| compound | symmetry | system | theory | remark | average defect scattering rate of 2 THz phonons from the force-constant difference alone [ns⁻¹] | average defect scattering rate of 3 THz phonons from the force-constant difference alone [ns⁻¹] | average defect scattering rate of 4 THz phonons from the force-constant difference alone [ns⁻¹] | average defect scattering rate of 6 THz phonons from the force-constant difference alone [ns⁻¹] | average defect scattering rate of 8 THz phonons from the force-constant difference alone [ns⁻¹] | average defect scattering rate of 12 THz phonons from the force-constant difference alone [ns⁻¹] |
|---|---|---|---|---|---|---|---|---|---|---|
| 3C-silicon carbide | - | Ru(C), charge state 0, 1×10²⁰ defects per cm³ | r2SCAN + T-matrix and Boltzmann transport | this method missed its lab check | 0.16 | 0.87 | 3.5 | 230 | 130 | 110 |
| wurtzite AlN | P63mc | Si on Al's site, charge +1, no free-carrier scattering, 1e20 defects/cm³ | r2SCAN + T-matrix and Boltzmann transport | this method missed its lab check on dopants that give free carriers; the defect's scattering is probably a little low | 0.021 | 0.12 | 0.46 | 3.4 | 22 | 22 |